formula	space group	functional	remark	result
CaMgCrO<sub>4</sub>F	C2/c	HSE06 hybrid DFT	-	calculated smallest valence-to-conduction band separation at the same k-point 2.64 eV
PdAuAl	P-62m	r2SCAN meta-GGA	-	Pd–Al nearest-neighbor distance 2.55 Å; Au–Al nearest-neighbor distance 2.67 Å
RbLiWS<sub>4</sub>	P2<sub>1</sub>/m	r²SCAN+rVV10	-	hole effective mass along [010] 0.64 mₑ; m<sub>h</sub> at 13° to the (100) plane normal 5.0 mₑ; hole effective mass m<sub>h</sub>* at 13° from [001] 15 mₑ
Cs<sub>2</sub>YbCl<sub>4</sub>	I4/mmm	r²SCAN shifted to the HSE06 gap+SOC	-	refractive index in the long-wavelength limit 1.66; ε<sub>∞</sub> 2.76; refractive index at 589 nm 1.72; birefringence in the long-wavelength limit 0.029; optical birefringence at 589 nm 0.058; direct-transition absorption onset at α = 1 × 10⁴ cm⁻¹ 2.59 eV
Mn<sub>3</sub>Au<sub>5</sub>	C2/m	r2SCAN meta-GGA	-	Fermi-level DOS projected onto Mn 3d orbitals (per eV per Mn atom) 0.26; Fermi-level DOS projected onto Au 5d orbitals (per eV per Au atom) 0.071
CuMnP2O7	C2	r²SCAN+U	elastically unstable	density ρ 3.95 g/cc
LaY<sub>3</sub>Mg<sub>2</sub>	P4/mmm	r2SCAN meta-GGA	-	Fermi-level DOS projected onto La 5d orbitals (per eV per La atom) 1.37; Fermi-level DOS projected onto La 4f orbitals (per eV per La atom) 0.11; Fermi-level DOS projected onto Y 4d orbitals (per eV per Y atom) 1.11
KPuO2(CO3)	P63/mmc	r2SCAN meta-GGA	-	stiffness coefficient c<sub>11</sub> 138 GPa; stiffness coefficient c<sub>12</sub> 49.3 GPa; stiffness coefficient c<sub>13</sub> 14.8 GPa; stiffness coefficient c<sub>33</sub> 30.4 GPa; stiffness coefficient c<sub>44</sub> 21.6 GPa
Ba<sub>2</sub>SrPd<sub>4</sub>Sb<sub>3</sub>	P-4m2	r²SCAN+rVV10	-	formation energy from the elements -0.90 eV per atom
Sr<sub>2</sub>CaMoO<sub>6</sub>	C2/m	r2SCAN meta-GGA	-	stiffness coefficient c<sub>46</sub> -10.5 GPa
Ti<sub>8</sub>Se<sub>3</sub>	C2/m	r2SCAN meta-GGA	-	stiffness coefficient c<sub>11</sub> 211 GPa; stiffness coefficient c<sub>12</sub> 87.3 GPa; stiffness coefficient c<sub>13</sub> 73.4 GPa; stiffness coefficient c<sub>22</sub> 197 GPa; stiffness coefficient c<sub>23</sub> 92.2 GPa; stiffness coefficient c<sub>33</sub> 205 GPa
Sr3Rh4Pb13	Pm-3n	r2SCAN meta-GGA	-	ε<sub>2</sub> at 3 eV excluding the intraband (Drude) term 15; ε<sub>2</sub> at 5 eV excluding the intraband (Drude) term 5.9
K<sub>6</sub>NiSi<sub>2</sub>O<sub>8</sub>	P-1	r²SCAN+U	-	electron effective mass m* 4.50 mₑ
Sc<sub>3</sub>Pt<sub>5</sub>	Cmmm	r2SCAN meta-GGA	-	average volume of scandium atoms by Bader partitioning 9.5 Å^3; average volume of platinum atoms by Bader partitioning 21.0 Å^3
NbRu2Pd	P4/mmm	r2SCAN meta-GGA	-	4d orbital population per Nb atom (occupied states) 4.0; niobium 4d band centre (filled states only, Fermi level at zero) -2.93 eV; 4d orbital population per Ru atom (occupied states) 7.2; ruthenium 4d band centre (filled states only, Fermi level at zero) -2.53 eV; 4d orbital population per Pd atom (occupied states) 9.0; palladium 4d band centre (filled states only, Fermi level at zero) -3.96 eV
La<sub>6</sub>RuSe<sub>5</sub>	C2/m	HSE06 hybrid DFT	-	maximum absolute site-projected moment within Ru spheres 0.21 μ_B